With ωB97X-D3(BJ), we obtain for the gas-phase abstraction Ti(CH3CH(CH3)O)4 + OH → Ti(CH3CH(CH2)O)(CH3CH(CH3)O)3 + H2O a C-H distance (reacting bond in the first reactant) of 1.10 Å, a C-H Mayer bond order (reacting bond in the first reactant) of 0.96, a Hirshfeld charge on the Ti in the first reactant of 0.60 e and a Hirshfeld charge on the C at the reaction site in the first reactant of -0.12 e.
With ωB97X-D3(BJ), we obtain for the gas-phase abstraction Al(CH$_{3}$CH(CH$_{3}$)O)(CH$_{3}$)$_{2}$ + H → Al(CH$_{3}$C(CH$_{3}$)O)(CH$_{3}$)$_{2}$ + H$_{2}$ a C-H distance (reacting bond in the first reactant) of 1.11 Å, a C-H Mayer bond order (reacting bond in the first reactant) of 0.92, a Hirshfeld charge on the Al in the first reactant of 0.61 e and a Hirshfeld charge on the C at the reaction site in the first reactant of 0.03 e.
Calculations on the transition state of the gas-phase abstraction Cu(iPr-amd) + NH2 → Cu(CH3CH(CH3)NC(CH3)NC(CH3)CH3) + NH3 (doublet path; iPr-amd: N,N'-diisopropylacetamidinate) with ωB97X-D3(BJ) yield a C-H distance (breaking bond) of 1.23 Å, a C-H Mayer bond order (breaking bond) of 0.61, a N-H distance (forming bond) of 1.65 Å and a N-H Mayer bond order (forming bond) of 0.28.
With ωB97X-D3(BJ), we obtain for the post-abstraction complex for Al(CH$_{3}$)$_{3}$ + O → Al(CH$_{2}$)(CH$_{3}$)$_{2}$ + OH (gas phase) (triplet spin state) a C-H distance (bond that the reaction breaks) of 3.27 Å, a C-H Mayer bond order (bond that the reaction breaks) of 0.00, a O-H distance (bond that the reaction forms) of 0.96 Å and a O-H Mayer bond order (bond that the reaction forms) of 0.94.
With ωB97X-D3(BJ), we obtain for gas-phase abstraction from SiH$_{3}$N(CH$_{3}$)$_{2}$ by CF$_{3}$ to form SiH$_{3}$N(CH$_{2}$)(CH$_{3}$) and CHF$_{3}$ a C-H distance (reacting bond in the first reactant) of 1.11 Å, a C-H Mayer bond order (reacting bond in the first reactant) of 0.96 and a Hirshfeld charge on the C at the reaction site in the first reactant of -0.06 e.
Calculations on the transition state of the gas-phase abstraction Ni(dmap)2 + CH3 → Ni(CH3N(CH2)CH2CH(CH3)O)(dmap) + CH4 (doublet path; dmap: 1-dimethylamino-2-propoxide) with ωB97X-D3(BJ) (remark: spin-contaminated) yield a C-H distance (breaking bond) of 1.31 Å, a C-H Mayer bond order (breaking bond) of 0.54, a C-H distance (forming bond) of 1.40 Å and a C-H Mayer bond order (forming bond) of 0.52.
With ωB97X-D3(BJ), we obtain for the product complex of the gas-phase abstraction Nb(CH3O)5 + O → Nb(CH3O)4(HCHO) + OH (triplet) a C-H distance (bond that the reaction breaks) of 2.43 Å, a C-H Mayer bond order (bond that the reaction breaks) of 0.06, a O-H distance (bond that the reaction forms) of 0.97 Å and a O-H Mayer bond order (bond that the reaction forms) of 0.93.
With ωB97X-D3(BJ), we obtain for the product complex of the gas-phase abstraction Cu(P(CH3)3)Cp + O → Cu(P(CH2)(CH3)2)Cp + OH (triplet spin state) a C-H distance (bond that the reaction breaks) of 4.03 Å, a C-H Mayer bond order (bond that the reaction breaks) of 0.00, a O-H distance (bond that the reaction forms) of 0.96 Å and a O-H Mayer bond order (bond that the reaction forms) of 0.97.
Calculations on the transition state of the gas-phase oxidative addition Pt(CH2CHCH2)2 + CH4 → PtH(CH2CHCH2)2(CH3) (singlet path) with ωB97X-D3(BJ) yield a C-H distance (breaking bond) of 1.54 Å, a C-H Mayer bond order (breaking bond) of 0.43, a Pt-C distance (forming bond) of 2.22 Å, a Pt-C Mayer bond order (forming bond) of 0.56, a Pt-H distance (forming bond) of 1.60 Å and a Pt-H Mayer bond order (forming bond) of 0.57.
Calculations on the transition state of the gas-phase abstraction Sn(N(CH3)2)4 + CH3 → Sn(CH3NCH2)(N(CH3)2)3 + CH4 (doublet pathway) with ωB97X-D3(BJ) yield a C-H distance (breaking bond) of 1.27 Å, a C-H Mayer bond order (breaking bond) of 0.61, a C-H distance (forming bond) of 1.48 Å and a C-H Mayer bond order (forming bond) of 0.43.
Calculations on the reactant complex of the gas-phase abstraction Rh(EtCp)(chd) + F → Rh(cyclo[C(CHCH3)CHCHCHCH])(chd) + HF (doublet; chd: 1,3-cyclohexadiene) with ωB97X-D3(BJ) yield a C-H distance (bond that the reaction breaks) of 1.10 Å, a C-H Mayer bond order (bond that the reaction breaks) of 0.93, a F-H distance (bond that the reaction forms) of 3.03 Å and a F-H Mayer bond order (bond that the reaction forms) of 0.00.
Calculations on the reactant complex of the gas-phase abstraction Ru(MeCp)2 + CH3 → Ru(cyclo[C(CH2)CHCHCHCH])(MeCp) + CH4 (calculated as a doublet) with ωB97X-D3(BJ) yield a C-H distance (bond that the reaction breaks) of 1.10 Å, a C-H Mayer bond order (bond that the reaction breaks) of 0.95, a C-H distance (bond that the reaction forms) of 3.65 Å and a C-H Mayer bond order (bond that the reaction forms) of 0.00.
Calculations on the reactant complex of the gas-phase abstraction Ir(MeCp)(chd) + F → Ir(cyclo[CH2CHCHCHCHCH])(MeCp) + HF (doublet; chd: 1,3-cyclohexadiene) with ωB97X-D3(BJ) yield a C-H distance (bond that the reaction breaks) of 1.10 Å, a C-H Mayer bond order (bond that the reaction breaks) of 0.92, a F-H distance (bond that the reaction forms) of 2.20 Å and a F-H Mayer bond order (bond that the reaction forms) of 0.00.
With ωB97X-D3(BJ), we obtain for the gas-phase abstraction Sc(Me-amd)3 + OH → Sc(CH3NC(CH3)NCH2)(Me-amd)2 + H2O (Me-amd: N,N'-dimethylacetamidinate) a C-H distance (reacting bond in the first reactant) of 1.11 Å, a C-H Mayer bond order (reacting bond in the first reactant) of 0.95, a Hirshfeld charge on the Sc in the first reactant of 0.50 e and a Hirshfeld charge on the C at the reaction site in the first reactant of -0.06 e.
With ωB97X-D3(BJ), we obtain for the reactant complex of the gas-phase abstraction Al(CH3CH(CH3)O)(CH3)2 + Br → Al(CH3CH(CH3)O)(CH2)(CH3) + HBr (doublet) a C-H distance (bond that the reaction breaks) of 1.09 Å, a C-H Mayer bond order (bond that the reaction breaks) of 0.94, a Br-H distance (bond that the reaction forms) of 3.42 Å and a Br-H Mayer bond order (bond that the reaction forms) of 0.00.
Calculations on the transition state of the gas-phase abstraction Ga(C2H5)3 + O → Ga(C2H4)(C2H5)2 + OH (triplet path) with ωB97X-D3(BJ) yield a C-H distance (breaking bond) of 1.26 Å, a C-H Mayer bond order (breaking bond) of 0.65, a O-H distance (forming bond) of 1.31 Å and a O-H Mayer bond order (forming bond) of 0.35.
With ωB97X-D3(BJ), we obtain for the gas-phase abstraction Pt(MeCp)(CH3)3 + O → Pt(cyclo[C(CH2)CHCHCHCH])(CH3)3 + OH a C-H distance (reacting bond in the first reactant) of 1.10 Å, a C-H Mayer bond order (reacting bond in the first reactant) of 0.95, a Hirshfeld charge on the Pt in the first reactant of 0.49 e and a Hirshfeld charge on the C at the reaction site in the first reactant of -0.11 e.
Calculations on the reactant complex of the gas-phase abstraction Ir(Me-amd)(CO)2 + CH3 → Ir(CH3NC(CH3)NCH2)(CO)2 + CH4 (doublet; Me-amd: N,N'-dimethylacetamidinate) with ωB97X-D3(BJ) yield a C-H distance (bond that the reaction breaks) of 1.11 Å, a C-H Mayer bond order (bond that the reaction breaks) of 0.95, a C-H distance (bond that the reaction forms) of 3.29 Å and a C-H Mayer bond order (bond that the reaction forms) of 0.00.
Calculations on the transition state of the gas-phase abstraction Ta((CH3)3CN)(N(CH3)2)3 + OH → Ta(CH3C(CH2)(CH3)N)(N(CH3)2)3 + H2O (doublet pathway) with ωB97X-D3(BJ) yield a C-H distance (breaking bond) of 1.22 Å, a C-H Mayer bond order (breaking bond) of 0.68, a O-H distance (forming bond) of 1.32 Å and a O-H Mayer bond order (forming bond) of 0.38.
With ωB97X-D3(BJ), we obtain for the gas-phase reaction Ir(Me-amd)(CO)$_{2}$ + OH → Ir(CH$_{3}$NC(CH$_{2}$)NCH$_{3}$)(CO)$_{2}$ + H$_{2}$O (Me-amd: N,N'-dimethylacetamidinate) a C-H distance (reacting bond in the first reactant) of 1.10 Å, a C-H Mayer bond order (reacting bond in the first reactant) of 0.94, a Hirshfeld charge on the Ir in the first reactant of 0.06 e and a Hirshfeld charge on the C at the reaction site in the first reactant of -0.10 e.
With ωB97X-D3(BJ), we obtain for the reactant complex of the gas-phase abstraction Pt(MeCp)(CH3)3 + Br → Pt(cyclo[C(CH2)CHCHCHCH])(CH3)3 + HBr (calculated as a doublet) a C-H distance (bond that the reaction breaks) of 1.11 Å, a C-H Mayer bond order (bond that the reaction breaks) of 0.93, a Br-H distance (bond that the reaction forms) of 3.12 Å and a Br-H Mayer bond order (bond that the reaction forms) of 0.00.
Calculations on the reactant complex of the gas-phase abstraction Ru(cymene)(chd) + CH3 → Ru(cyclo[C(CH(CH3)2)CHCHC(CH2)CHCH])(chd) + CH4 (doublet; chd: 1,3-cyclohexadiene, cymene: p-cymene) with ωB97X-D3(BJ) yield a C-H distance (bond that the reaction breaks) of 1.10 Å, a C-H Mayer bond order (bond that the reaction breaks) of 0.95, a C-H distance (bond that the reaction forms) of 2.80 Å and a C-H Mayer bond order (bond that the reaction forms) of 0.02.
Calculations on the gas-phase abstraction by O from the nickel complex Ni(tmeda)Cl$_{2}$, yielding Ni(CH$_{3}$N(CH$_{3}$)CH$_{2}$CHN(CH$_{3}$)CH$_{3}$)Cl$_{2}$ and OH (tmeda: tetramethylethylenediamine) with ωB97X-D3(BJ) yield a C-H distance (reacting bond in the first reactant) of 1.11 Å, a C-H Mayer bond order (reacting bond in the first reactant) of 0.93, a Hirshfeld charge on the Ni in the first reactant of 0.28 e and a Hirshfeld charge on the C at the reaction site in the first reactant of -0.02 e.
With ωB97X-D3(BJ), we obtain for the gas-phase abstraction Ru(Me-amd)2(CO)2 + OH → Ru(CH3NC(CH3)NCH2)(Me-amd)(CO)2 + H2O (Me-amd: N,N'-dimethylacetamidinate) a C-H distance (reacting bond in the first reactant) of 1.10 Å, a C-H Mayer bond order (reacting bond in the first reactant) of 0.96, a Hirshfeld charge on the Ru in the first reactant of 0.42 e and a Hirshfeld charge on the C at the reaction site in the first reactant of -0.07 e.